* hcp Ru asymmetric 70° GB (10 -6 -4 1)/(8 -6 -2 -9) with interstitial H, number 58 of 112 candidate sites, most stable first, ranked by a machine-learned force field, solute areal density 0.99 nm⁻²: r2SCAN (remark: not checked against measurements; it moved off that site as it relaxed) segregation energy from its most stable site in bulk Ru (negative if bound) -0.24 eV